Calculated properties

The (11-20) surface of Zr2ZnN (space group R-3m) (4.9 Å film) was studied in vdW-DF-cx (remark: doubtful: it includes the strain energy of another functional's geometry), where its surface energy per unit area equals 2.26 J m⁻².
Within N12, the YZrBi (100) surface (space group P4/nmm, No. 129) (10.8 Å thick film) is found to have a theoretical Eg of 0.00 eV.
Within DFT-PBEsol, the CoNi₂ (001) surface (space group I4₁/amd, No. 141) (15.5 Å thick film) is found to have a total magnetic moment per atom of 1.04 μ_B/atom.
LuHCl (space group R3̄m, No. 166) was studied in optPBE-vdW, where its ΔHf equals -1.47 eV atom⁻¹.
Within DFT (LDA), a (100) film of Ni3Ge (about 9 Å thick, with Pd for the outermost Ni) is found to have an electronic density of states near the Fermi level (within about 0.2 eV) of 0.618 states/eV per atom.
Ti₂HfCN₂ (space group P3̄m1, No. 164) was studied in DFT-PBEsol, where its electronic density of states near the Fermi level (within about 0.4 eV) equals 0.327 states/eV per atom.
Within vdW-DF-cx, L21 Mn₂VAl (remark: doubtful) is found to have a theoretical Eg of 0.00 eV.
strontium triarsenide (space group C2/m, No. 12) was studied in DFT-PBEsol, where its electronic density of states near the Fermi level (within about 0.4 eV) equals 0.163 states/eV per atom.
SrNi₅P₂ (space group Immm, No. 71) was studied in PET-OMat-S (machine-learned potential), where its Hill shear modulus equals 57.36 GPa, its Young's modulus E in the Hill approximation equals 146.8 GPa, its Hill-averaged Poisson ratio equals 0.279, its speed of sound (longitudinal, polycrystalline) equals 5.315 km s⁻¹, its S-wave velocity of the polycrystalline material equals 2.942 km s⁻¹ and its θD from the mean sound velocity equals 406.1 K.
Within DFT-PBEsol, SrPbCrReO₆ (space group F4̄3m, No. 216) (remark: doubtful: the cell and its end members may not have kept one structure) is found to have a ΔE_mix vs. Fm3̄m Sr₂CrReO₆ and Fm3̄m Pb₂CrReO₆ of -1.003 meV atom⁻¹.
A neutral Ni-on-B antisite (3-fold site) in CeNiB4 (space group I4/mmm) (24-atom cell) was studied in DFT-r2SCAN, where its electronic density of states near the Fermi level (within about 0.4 eV) equals 0.849 states/eV per atom.
Within MACE-MPA-0 (machine-learned potential), the ZrTiPt₂Si₂ (010) surface (space group Pmc2₁, No. 26) (7.4 Å thick film) is found to have a surface energy per unit area of 2.04 J m⁻².
The (010) surface of RhPd5 (space group Cmmm) (17.4 Å film) was studied in rMS-RPBEl, where its workfunction equals 4.81 eV.
Within DFT (LDA), Zr3SnN (space group Cmcm) (remark: doubtful: it includes the strain energy of another functional's geometry) is found to have a ΔHf of -1.25 eV atom⁻¹.
Within DFT-HSE06, a (101̄0)-oriented slab of Cs₂CaCdI₆ (≈7-Å-thick layer) is found to have a theoretical Eg of 3.71 eV.
Within DFT-r2SCAN, the V₂Sn (101) surface (space group I4/mmm, No. 139) (15.2 Å thick film) is found to have an average nearest-neighbor distance of 2.575 Å, a slab thickness d between the centres of the outermost atoms of 13.65 Å and a shortest interatomic distance of 2.398 Å.